DFT results

With r²SCAN, we obtain for wurtzite ZnO with Na on 8.33% of the cation sites and Y on 8.33% of the cation sites (stress-free, one quasi-random Zn40Na4Y4O48 cell) (remark: not checked against measurements) a longitudinal sound speed along c at open circuit of 5.83 km/s.

With HSE06 on r2SCAN geometries, we obtain for a Ga atom (bonded to 5 O; 4.00 Å from the defect) at an O vacancy (charge 0; the missing O was bonded to 2 In and 2 Zn; nearest metals Zn at 1.6 Å, Zn at 1.7 Å, In at 1.9 Å, In at 2.6 Å and Ga at 3.4 Å) in amorphous In-Ga-Zn oxide (In:Ga:Zn = 2:1:2) (remark: such values missed their lab check; a learned potential made the glass; the sign means little, as η is near 1) a quadrupole coupling C_Q of ⁷¹Ga of -9.2 MHz.

With r²SCAN, we obtain for Hg at the Al position (Hg_Al) in wurtzite AlN in P63mc (M_tot = 2 μ_B at q = +1, M_tot = 1 μ_B at q = 0) (remark: this method missed its lab check) a transition level above valence band (+1/0) of 0.20 eV and a transition level below conduction band (+1/0) of 4.71 eV.

With r2SCAN+rVV10, we obtain for an inhibitor layer of (diethylamino)trimethylsilane (bound by SiMe3(NEt2) → SiC7H18N* + ½ H2) on Cu(111) (clean surface) (1.48 nm² periodic slab model) (remark: this method missed its lab check on layers' densities and losses; the full layer is unfavourable at 200 °C and 100 Pa; this layer may not form) a reaction energy per added molecule (from 0.7 to 1.3 per nm²) of 0.04 eV and a reaction energy per added molecule (from 1.3 to 2 per nm²) of 0.42 eV.

With RPBE, we obtain for the jump of one host Au atom into a neighboring Au vacancy in AuAl in P21/m (3.43 Å jump with fractional vector 0, -1, 0, from the 2e Au site whose nearest neighbor is Al at 2.61 Å to an equivalent one, cell with β = 92°) (remark: not checked against measurements; may depend on the cell's size) an energy barrier of 1.23 eV.

Calculations on aqueous Si-O scission with HF as the etching species (Si(OSiH3)(OH)2-OSiH3 cluster for SiO2) (1 further explicit water, etchant at 1 mol/L, associative path) with DLPNO-CCSD(T)/CBS//B3LYP-D4 plus ωB97M-V/SMD solvation (remark: this method missed its lab check; the change with temperature is unreliable) yield a log10 of the Eyring rate per bond in s⁻¹ (80 °C, 1 mol/L of etchant) of -1.7.

Calculations on the gas-phase ion-pair formation e⁻ + Hf(OMe)4(NHMe2) → Hf(OMe)4⁻ + HNMe2⁺ + e⁻ with ωB97M-V//ωB97X-D3(BJ) (remark: not checked against measurements) yield a thermochemical threshold energy at 0 K of 9.75 eV.

Calculations on tris(dimethylamino)silane adsorbed on a full inhibitor layer of (dimethylamino)trimethylsilane (bound by SiMe3(NMe2) → SiC5H14N* + ½ H2; 1.9 per nm²), less one molecule per cell, on Ru(0001) (clean surface) (surface cell area 1.57 nm², p = 10 Pa) with transition-state theory on rev-vdW-DF2//r2SCAN+rVV10 (remark: not checked against measurements; with estimated vibrations) yield a log10 of the equilibrium fractional coverage by the intact molecule, ignoring reactions (250 °C) of -4.8.

Calculations on single Li atom on S-deficient freestanding monolayer GaS, one S atom removed from the top surface (deposited from above, final relaxed position) with r2SCAN+rVV10 (remark: this method missed its lab check) yield a height above the sheet's mid-plane of 3.59 Å.

With r²SCAN, we obtain for Fe at the Ba position (Fe_Ba) in tetragonal perovskite TiBaO3 (remark: the perfect host is probably unstable at 0 K) a unpaired electrons (charge +2) of 4, a unpaired electrons (charge +1) of 3, a unpaired electrons (charge 0) of 4, a local moment on the Fe atom (charge +2, in its PAW sphere) of 3.20 μB, a local moment on the Fe atom (charge +1, in its PAW sphere) of 2.74 μB and a local moment on the Fe atom (charge 0, in its PAW sphere) of 3.57 μB.

Calculations on a shorted capacitor of wurtzite AlN (0001) between V-ended VN(111) electrodes (8 cation planes thick, rock-salt VN strained to fit the film, abrupt single-domain model, at the interface that the polarization points toward) with r2SCAN+rVV10 (remark: not checked against measurements; the electrode is strained by up to 5.6%; an electrode reconstructed) yield an areal density of contacts from the film's Al to the electrode's V of 27.5 per nm², a shortest length of contacts from the film's Al to the electrode's V of 2.71 Å and a mean length of contacts from the film's Al to the electrode's V of 2.93 Å.

With rev-vdW-DF2//r2SCAN+rVV10, we obtain for acetic acid adsorbed on hydroxylated bixbyite Y2O3(111), with 3.1 bridging OH per nm² (coverage 0.52 per nm², reacted: split into C2H3O2 (on Y) and H (on O), 1 O-H bond opened) (remark: not checked against measurements; other products may be lower) a reactive adsorption energy from the gas (negative if exothermic) of -2.45 eV.